Formula & Symmetry & Method & Result \\
\hline
moganite-type AlPO4 & P2/c & r²SCAN & 3p-projected electron count per Al site in the occupied bands 0.7; occupied Al 3p band center relative to the valence band maximum -4.32 eV; 3p-projected electron count per P site in the occupied bands 1.1; occupied P 3p band center relative to the valence band maximum -5.13 eV; 2p-projected electron count per O site in the occupied bands 5.1; occupied O 2p band center relative to the valence band maximum -2.62 eV \\
Au2F8Hg & P4/mcc & r²SCAN & 5d-projected electron count per Hg site in the occupied bands 9.9; occupied Hg 5d band center relative to the valence band maximum -3.80 eV; 5d-projected electron count per Au site in the occupied bands 8.6; occupied Au 5d band center relative to the valence band maximum -2.68 eV; 2p-projected electron count per F site in the occupied bands 5.6; occupied F 2p band center relative to the valence band maximum -2.94 eV \\
Al2CuIr2MnV2 & P-4m2 & r²SCAN & 3d-projected electron count per Cu site in the occupied bands 9.7; occupied Cu 3d band centre relative to EF -3.59 eV; 3p-projected electron count per Al site in the occupied bands 2.6; occupied Al 3p band centre relative to EF -4.15 eV \\
AuCaPdY & Amm2 & r²SCAN & 4d-projected electron count per Y site in the occupied bands 2.0; occupied Y 4d band centre relative to EF -2.21 eV; 4d-projected electron count per Pd site in the occupied bands 9.5; occupied Pd 4d band centre relative to EF -3.06 eV; 5d-projected electron count per Au site in the occupied bands 9.7; occupied Au 5d band centre relative to EF -5.12 eV \\
Ca2Ge2InRh5 & P4/mbm & r²SCAN & 4d-projected electron count per Rh site in the occupied bands 8.6; occupied Rh 4d band centre relative to EF -2.24 eV; 5s-projected electron count per In site in the occupied bands 1.2; occupied In 5s band centre relative to EF -6.09 eV; 5p-projected electron count per In site in the occupied bands 2.2; occupied In 5p band centre relative to EF -2.72 eV \\
AcK2LaTe4 & P2/m & r2SCAN+rVV10 & 3p-projected electron count per K site in the occupied bands 6.0; occupied K 3p band center relative to the valence band maximum -13.29 eV; 5d-projected electron count per La site in the occupied bands 1.8; 4f-projected electron count per La site in the occupied bands 0.2; occupied La 4f band center relative to the valence band maximum -0.63 eV; 6d-projected electron count per Ac site in the occupied bands 1.9 \\
La2Ga2Si & Cmcm & r²SCAN & 5d-projected electron count per La site in the occupied bands 2.1; occupied La 5d band centre relative to EF -1.79 eV; 4f-projected electron count per La site in the occupied bands 0.1; occupied La 4f band centre relative to EF -1.51 eV; 4s-projected electron count per Ga site in the occupied bands 1.0; occupied Ga 4s band centre relative to EF -6.69 eV \\
Ca2Cu4Sn3Ge & P-4m2 & r²SCAN & 4s-projected electron count per Ge site in the occupied bands 1.6; occupied Ge 4s band centre relative to EF -8.27 eV; 4p-projected electron count per Ge site in the occupied bands 3.2; occupied Ge 4p band centre relative to EF -3.15 eV \\
TmPt3 & Pm-3m & r²SCAN & 5d-projected electron count per Tm site in the occupied bands 2.2; occupied Tm 5d band centre relative to EF -3.45 eV; 5d-projected electron count per Pt site in the occupied bands 9.0; occupied Pt 5d band centre relative to EF -3.13 eV \\
Ca2Fe2LiN3 & C2/c & r²SCAN & 3d-projected electron count per Fe site in the occupied bands 6.4; occupied Fe 3d band center relative to the valence band maximum -3.09 eV; 2p-projected electron count per N site in the occupied bands 4.5; occupied N 2p band center relative to the valence band maximum -3.63 eV \\
AuKNpS3 & Cmcm & r2SCAN+rVV10 & 3p-projected electron count per K site in the occupied bands 6.0; occupied K 3p band center relative to the valence band maximum -13.50 eV; 5d-projected electron count per Au site in the occupied bands 9.5; occupied Au 5d band center relative to the valence band maximum -3.79 eV; 6d-projected electron count per Np site in the occupied bands 2.4; 5f-projected electron count per Np site in the occupied bands 4.0 \\
Ag9BaCa2 & R-3m & r²SCAN & 5p-projected electron count per Ba site in the occupied bands 6.0; occupied Ba 5p band centre relative to EF -14.06 eV; 4d-projected electron count per Ag site in the occupied bands 9.9; occupied Ag 4d band centre relative to EF -4.90 eV \\